We ran HSE06 on LaNiO6I (space group P312) and found that its net magnetic moment is 0.22 μB per atom.
When the (11-20) surface of ZrNbCGe (space group P-3m1) (8.1 Å film) is calculated with rev-vdW-DF2, the density of states within about 0.2 eV of the Fermi level is 0.552 states/eV per atom.
When a neutral Al-site vacancy (site 4 of 4) in tetragonal AgAl7 (space group P4/mmm) (calculated in a cell of 32 atoms) is calculated with r2SCAN+SOC, the density of states within about 0.4 eV of the Fermi level is 0.364 states/eV per atom.
When a neutral N-site vacancy (site 3 of 3) in orthorhombic Nb4WCr3N4 (space group Amm2) (calculated in a cell of 24 atoms) is calculated with BEEF-vdW, the density of states within about 0.4 eV of the Fermi level is 0.454 states/eV per atom.
When triclinic Gd2Nb2PO7 (space group P1) (widely separated impurity pair) is calculated with HSE06, the computed widest gap near the Fermi level is 2.270 eV, the computed gap between filled and empty levels is 2.270 eV, the net spin moment of the cell is 28 μB and the largest spin moment on one atom is 6.851 μB.
We ran r2SCAN on orthorhombic VW4Si10 (space group Fmmm) and found that its volume is 13.3 Å³ per atom.
We ran LDA on the (001) surface plane of cubic Ni4CuSe8 (space group F-43m) (9.9 Å thick film) (remark: doubtful: it includes the strain energy of another functional's geometry) and found that its surface energy is 0.55 J/m².
When the (110) surface plane of tetragonal Ba2SrGa (space group P4/mmm) (14.5 Å thick film) is calculated with r2SCAN+SOC, the density of states within about 0.2 eV of the Fermi level is 0.859 states/eV per atom.
We ran r2SCAN on the (110) surface of ZrW2MoN2 (space group P4mm) (6.4 Å film) and found that its work function is 3.85 eV.
When a neutral Sr-site vacancy in triclinic Ba2SrIn2As4 (space group P-1) (36-atom cell, μ_i = μ_i(pure element)) is calculated with HSE06 (remark: doubtful: it includes the strain energy of another functional's geometry), the formation energy is 4.26 eV.
When a Mg dopant on a Ti site in hexagonal TiCoSi (space group P-62m) (11.1% Mg-doped) is calculated with r2SCAN, the lattice constant a is 5.986 Å, the lattice constant c is 3.710 Å, the mean distance from the doped site to its 15 nearest neighbours is 2.823 Å and the change in volume per atom is 0.549 %.
We ran PBEsol on an Al dopant on a Zn site in hexagonal La6ZnBi2 (space group P-62m) (25% Al-doped) and found that its density of states within about 0.4 eV of the Fermi level is 1.276 states/eV per atom.
When a neutral Cu-on-Pt antisite in Pt2CuIn (space group I4/mmm) (32-atom cell, from the pure elements) is calculated with r2SCAN+SOC, the formation energy is 0.70 eV.
When a two-dimensional crystal of monoclinic TiMnS4 (space group P2/m) (2 monolayers) is calculated with r2SCAN+rVV10, the electron affinity is 5.89 eV.
When cubic RhPS (space group P2_13) is calculated with MACE-MPA-0+D3(BJ) (machine-learned potential), the formation energy is -0.84 eV per atom.
We ran vdW-DF2 on a Sn dopant on a C site (site 1 of 6) in trigonal Nb2WSi3C6 (space group P3m1) (on 1 of 24 sublattice sites) and found that its substitution energy is 6.36 eV.